Computed values

Q: What does HSE06 ΔSCF on r2SCAN+rVV10 geometries give for a Hf atom (in C16H41HfN4; bonded to 4 N, and to O of the surface) of reacted Hf(NEt2)4 (turned into C16H41HfN4 (with H from the slab, on O)) on am-SiO₂ with a surface OH concentration of 4.1 per nm² (surface coverage 0.34 nm⁻²) (remark: its lab check passed, but had no case like this; one small patch, and a learned potential made the glass; the surface is metastable, as it has a lower form; its calibration, in a metal, may not carry over; other products may be lower; less sure for a transition metal in a compound)?
A: The Hf 4f7/2 XPS binding energy referred to the vacuum level of the surface before adsorption and calibrated to a single measured peak is 20.63 eV.

Q: What does PBEsol ΔSCF on r2SCAN+rVV10 geometries give for a surface Hf atom (bonded to 6 O, and to Cl of the adsorbate; 1.9 Å below the adsorbate-free surface's top heavy atom) beside intact adsorbed Cl2 on hydroxylated monoclinic HfO2(-111), with 2.3 terminal OH and 2.3 bridging OH per nm² (coverage 0.76 per nm²) (remark: its lab check passed, but had no case like this; its calibration, in a metal, may not carry over; less sure for a transition metal in a compound)?
A: The Hf 4f7/2 XPS binding energy referred to the vacuum level of the surface before adsorption and calibrated to a single measured peak is 21.15 eV.